First-principles data

Compound	Case	Functional	Result
layered hexagonal (held flat) AlN with Li on 16.7% of the cation sites and Ta on 16.7% of the cation sites	stress-free, one quasi-random Al32Li8Ta8N48 cell	r2SCAN+rVV10	mean Bader charge of Al 2.52 e; mean Bader charge of Li 0.88 e; mean Bader charge of Ta 2.54 e; mean Bader charge of N -2.25 e
Mg+Si co-substituted Al0.75Sc0.25N in the zinc blende structure (cation site fractions: Mg 8.33%, Si 8.33%)	fully relaxed Al28Sc12Si4Mg4N48 supercell, one special quasi-random structure	r2SCAN+rVV10	mean Bader charge of Al 2.48 e; mean Bader charge of Sc 1.86 e; mean Bader charge of Mg 1.69 e; mean Bader charge of Si 3.12 e; mean Bader charge of N -2.31 e
B1-phase Al0.75Sc0.25N with Ca occupying 2.08% and Si occupying 2.08% of cation sites	fully relaxed Al34Sc12SiCaN48 supercell, one special quasi-random structure	r2SCAN+rVV10	mean Bader charge of Al 2.53 e; mean Bader charge of Sc 1.89 e; mean Bader charge of Ca 1.36 e; mean Bader charge of Si 3.10 e; mean Bader charge of N -2.35 e
Li and Hf co-doped wurtzite AlN (12.5% and 25% of cation sites, respectively)	fully relaxed Al30Hf12Li6N48 supercell, one special quasi-random structure	r2SCAN+rVV10	mean Bader charge of Al 2.50 e